Calculated properties

* Na$_{2}$NiCl$_{4}$ (I4$_{1}$/amd), +4.5% biaxial strain in the (001) plane: DFT (PBEsol) largest local spin magnetic moment μ$_{spin}$ 1.438 Bohr magnetons, total energy per atom referenced to zero strain 11.22 meV/atom, avg. in-plane stress (+ = tension) 1.679 GPa